crystal	case	theory	remark	O 1s core ionization energy (relative to the vacuum level of the surface with no adsorbate, calibrated using one experimental peak) [eV]	O 1s core-level shift with respect to the substrate line [eV]
SiO2(101) (α-cristobalite, single SiOH: 4.9 nm⁻²)	O atom (in C2H6GaO3; bonded to 2 O) of the adsorbed product of the step O-GaMe2* + O3 → O-GaMe(CH2-OOOH)* (earlier: GaMe3 binds at O-H and loses Me as CH4), at a coverage of 0.61/nm²	PBEsol ΔSCF on r2SCAN+rVV10 geometries	its lab check passed, but had no case like this; the product may have lower forms; less sure, as electrons probably drifted into a level that the hole pulls down	540.30	2.36